First-principles data

ScSbTe$_{3}$ (P2$_{1}$/m) / r2SCAN+rVV10 / shear modulus 18 GPa / Young's modulus 46 GPa
Hf2N2S (Immm) / r²SCAN / shear modulus 72 GPa / Young's modulus 184 GPa
ordered Cd$_{0.2}$Zn$_{0.8}$S (I-4) / r²SCAN / shear modulus 31 GPa / Young's modulus 81 GPa
calcium nickel oxide (Ca$_{26}$NiO$_{27}$) (Fm-3m) / r²SCAN / shear modulus 81 GPa / Young's modulus 198 GPa
intermetallic NiCu$_{2}$Zn$_{5}$ (I4/mmm) / r2SCAN+rVV10 / shear modulus 43 GPa / Young's modulus 118 GPa
barium palladium germanide (BaPdGe$_{2}$) (Pmmn) / r²SCAN / shear modulus 21 GPa / Young's modulus 56 GPa
erbium osmium bromide (Er$_{4}$OsBr$_{4}$) (C2/c) / r²SCAN / shear modulus 21 GPa / Young's modulus 54 GPa
Fe7Al3 (P4/mmm) / r²SCAN / shear modulus 56 GPa / Young's modulus 150 GPa
BaAlBO$_{4}$ (P2$_{1}$/c) / r²SCAN / shear modulus 31 GPa / Young's modulus 80 GPa
ordered W$_{0.75}$Mo$_{0.25}$ (Fm-3m) / GGA-PBEsol / shear modulus 147 GPa / Young's modulus 382 GPa
yttrium iridium oxide (Y$_{6}$Ir$_{2}$O) (P2$_{1}$/c) / r²SCAN / shear modulus 29 GPa / Young's modulus 76 GPa
Y$_{5}$SiTe$_{4}$ (C2/m) / r2SCAN+rVV10 / shear modulus 38 GPa / Young's modulus 95 GPa
calcium platinum gallium phosphide (Ca$_{2}$Pt$_{7}$GaP$_{3}$) (I-4m2) / r²SCAN / shear modulus 53 GPa / Young's modulus 143 GPa
intermetallic Co$_{3}$CuAl$_{4}$ (P4/mmm) / r²SCAN / shear modulus 109 GPa / Young's modulus 269 GPa
intermetallic Sc$_{5}$Pb$_{3}$ (P6$_{3}$/mcm) / GGA-PBEsol / shear modulus 49 GPa / Young's modulus 121 GPa
AgGaGe$_{2}$Se$_{6}$ (Cc) / r2SCAN+rVV10 / shear modulus 14 GPa / Young's modulus 37 GPa